First-principles data

## BiOSe [I4/mmm], (101) surface plane, terminated by Bi over O, from the bulk band edges
r²SCAN results
electron affinity: 3.5 eV

## xenotime-type ScAsO4, O_i defect
HSE06 results
transition level above valence band (0/-2): 2.98 eV
transition level below conduction band (0/-2): 3.02 eV